DFT results

[DFT (r2SCAN)] MgMnAu₂ (space group Fm-3m): density of states within about 0.2 eV of the Fermi energy = 0.354 states/eV per atom, average band velocity magnitude at EF = 10.32 10⁵ m/s, spin polarization near the Fermi level = -26.75 %, largest local magnetic moment (spin contribution) = 4.194 Bohr magnetons
[hybrid DFT (HSE06)] MoRh (space group P4/mmm), -1.6% biaxial strain in the (001) plane: density of states within about 0.2 eV of the Fermi energy = 0.415 states/eV per atom, average band velocity magnitude at EF = 8.875 10⁵ m/s
[DFT (r2SCAN)] InPS₂ (space group R-3m): density of states within about 0.2 eV of the Fermi energy = 0.232 states/eV per atom, average band velocity magnitude at EF = 6.748 10⁵ m/s
[DFT (LDA)] CuFeBi (space group P4/nmm), +1.6% uniaxial strain along [001], other dimensions held: density of states within about 0.2 eV of the Fermi energy = 0.482 states/eV per atom, spin polarization near the Fermi level = -13.65 %, largest local magnetic moment (spin contribution) = 2.348 Bohr magnetons, orbital magnetic moment of the most magnetic element = 0.122 Bohr magnetons, strain-induced change in total energy = 1.418 meV per atom, uniaxial tensile stress (negative in compression) = 1.753 GPa
[DFT (LDA)] MoAs₂ (space group C2/m), +3.6% biaxial strain in the (001) plane: density of states within about 0.2 eV of the Fermi energy = 0.494 states/eV per atom
[DFT (r2SCAN)] NbSnSe₄, two-dimensional crystal, +3% biaxial strain in its plane: density of states within about 0.2 eV of the Fermi energy = 0.481 states/eV per atom, strain-induced change in total energy = 15.11 meV per atom, mean in-plane stress (σxx + σyy)/2 (negative in compression) = 1.862 N/m
[rVV10] HfPd₂Se₆ (space group C2/m), -1% biaxial strain in the (010) plane: density of states within about 0.2 eV of the Fermi energy = 0.238 states/eV per atom, strain-induced change in total energy = 1.108 meV per atom, average in-plane stress (σxx + σyy)/2 (tensile > 0) = -0.711 GPa
[r2SCAN+D3(BJ)] NbSn2SSe5 (space group P3m1): density of states within about 0.2 eV of the Fermi energy = 0.275 states/eV per atom
[AM05] InSbSTe2 (space group Imm2), on the lattice of BiSbSTe2: density of states within about 0.2 eV of the Fermi energy = 0.503 states/eV per atom
[WC] Nb₂PtCo₃ (space group R-3m), +2% uniaxial strain along [1-100]: density of states within about 0.2 eV of the Fermi energy = 1.547 states/eV per atom
[r2SCAN-L] TaRhCoPt (space group Pmmm), +0.5% uniaxial strain along [001]: density of states within about 0.2 eV of the Fermi energy = 0.329 states/eV per atom, average band velocity magnitude at EF = 3.938 10⁵ m/s, spin polarization near the Fermi level = -66.22 %, largest local magnetic moment (spin contribution) = 0.917 Bohr magnetons
[WC] NpCuSbO (space group P4/nmm), +1.8% shear strain between [110] and [001]: density of states within about 0.2 eV of the Fermi energy = 1.528 states/eV per atom, spin polarization near the Fermi level = 86.91 %, largest local magnetic moment (spin contribution) = 3.185 Bohr magnetons
[DFT (r2SCAN)] SnCdTeSe (space group P4/mmm): density of states within about 0.2 eV of the Fermi energy = 0.157 states/eV per atom, average band velocity magnitude at EF = 7.774 10⁵ m/s
[PBEsol+SOC] MnInAl₂ (space group I4/mmm): density of states within about 0.2 eV of the Fermi energy = 0.371 states/eV per atom, largest local magnetic moment (spin contribution) = 2.102 Bohr magnetons, largest orbital moment magnitude on any atom = 0.034 Bohr magnetons
[HISS] HfNbW₂Si₂ (space group Amm2): density of states within about 0.2 eV of the Fermi energy = 0.323 states/eV per atom
[WC] ZrScC4 (space group P6/mmm), on the lattice of ZrScB4: density of states within about 0.2 eV of the Fermi energy = 0.375 states/eV per atom